First-principles data

compound, symmetry, method, average volume per atom [Å³ per atom]
tetragonal Sr5O4, I4/m, r2SCAN, 20.2
trigonal TiW3Fe8, P3m1, r2SCAN, 13.0
CoNiPt6, P4/mmm, r2SCAN, 14.4
Ti2VRu, P4/mmm, r2SCAN, 15.1
Sc3Ni2Cu2, C2/m, r2SCAN, 15.9
monoclinic Y2Mg3Ga2, C2/m, r2SCAN, 23.4
monoclinic Ga2Te2Se, Cc, r2SCAN+rVV10, 28.7
tetragonal MnSn4, I4/mmm, r2SCAN, 25.6